gas-phase dissociation LaCl2(SMe) → LaCl2 + SMe / ωB97M-V//ωB97X-D3(BJ) (remark: not checked against measurements) / bond cleavage energy at 0 K: 3.79 eV
gas-phase dissociation BBr3(SMe2) → BBr3 + Me2S / PBE0-D3(BJ)//ωB97X-D3(BJ) (remark: not checked against measurements) / bond cleavage energy at 0 K: 0.92 eV
gas-phase dissociation Cu(acac)(CO) → Cu(CO) + acac, acac: acetylacetonato / r2SCAN-D4//ωB97X-D3(BJ) (remark: not checked against measurements) / bond cleavage energy at 0 K: 4.60 eV
gas-phase dissociation SnCpMe3 → SnCpMe2 + CH3 / B2GP-PLYP-D3(BJ)//ωB97X-D3(BJ) (remark: not checked against measurements) / bond cleavage energy at 0 K: 2.86 eV
gas-phase dissociation Ir(acac)(CO)2 → Ir(acac)(CO) + CO, acac: acetylacetonato / ωB97M-V//ωB97X-D3(BJ) (remark: not checked against measurements; far from the other functionals) / bond cleavage energy at 0 K: 2.82 eV
gas-phase dissociation SnMeCl2 → SnMeCl + Cl / B2GP-PLYP-D3(BJ)//ωB97X-D3(BJ) (remark: not checked against measurements) / bond cleavage energy at 0 K: 2.44 eV
unimolecular decomposition of BrF₄(g) to BrF₃(g) and F(g) / CCSD(T)//ωB97X-D3(BJ) (remark: not checked against measurements) / bond cleavage energy at 0 K: 0.99 eV
unimolecular decomposition of TaH₂Cl(g) to TaH₂(g) and Cl(g) / r2SCAN-D4//ωB97X-D3(BJ) (remark: not checked against measurements; a ground state's spin is unsure) / bond cleavage energy at 0 K: 5.27 eV
gas-phase atomization of FeCl to Fe + Cl / ωB97M-V//ωB97X-D3(BJ) (remark: not checked against measurements; a ground state's spin is unsure) / bond cleavage energy at 0 K: 3.34 eV
the gas-phase dissociation CHBr → CBr + H / PBE0-D3(BJ)//ωB97X-D3(BJ) (remark: not checked against measurements; a ground state's spin is unsure) / bond cleavage energy at 0 K: 3.29 eV
the gas-phase dissociation OSiMe3 → SiMe3 + O, parent molecule: trimethylsiloxyl radical / r2SCAN-D4//ωB97X-D3(BJ) (remark: not checked against measurements) / bond cleavage energy at 0 K: 5.00 eV
gas-phase dissociation AlMe2Ph → AlMePh + CH3 / PBE0-D3(BJ)//ωB97X-D3(BJ) (remark: not checked against measurements) / bond cleavage energy at 0 K: 3.42 eV